Computed values

Ti8In (space group I4/mmm), (100) surface, 8.9 Å film by r2SCAN -> WF 3.24 eV
trigonal PdPtTe3Se (space group No. 156), sheet, layer number N = 1 by LDA (remark: doubtful) -> WF 5.22 eV
tetragonal Ru2YbSi2 (space group No. 139), (100) face, thickness t = 6.2 Å by PBEsol -> WF 4.39 eV
tetragonal AlCaSi (space group No. 109), (100) face, thickness t = 8.4 Å by LDA -> WF 3.85 eV
orthorhombic Ir2TaYSb2 (space group No. 31), (010) face, thickness t = 9.0 Å by PBEsol -> WF 3.49 eV
BiCu, sheet by PBEsol -> WF 3.78 eV
hexagonal PdSrSb (space group No. 187), (11-20) face, thickness t = 9.1 Å by r2SCAN -> WF 3.89 eV
NbW2TiO8, (010) film, film thickness ~10 Å, plane indexed on the ordered lattice, S replacing the outermost O atoms by HSE06 -> WF 4.62 eV